Computed values

O-site vacancy in amorphous quaternary In–Ga–Zn–O, In:Ga:Zn = 10:1:1, O-site average, local bonding environment 2 In/1 Ga/1 Zn by r2SCAN (remark: a learned potential made the glass; not checked against measurements) → energy referenced to the average over O sites, charge +2 0.30 eV